With r²SCAN, we obtain for Ac2MgHfO6 (P21/c) a nearest-neighbour Hf–O distance of 2.08 Å, a nearest-neighbour Mg–O distance of 2.10 Å and a nearest-neighbour Ac–O distance of 2.51 Å.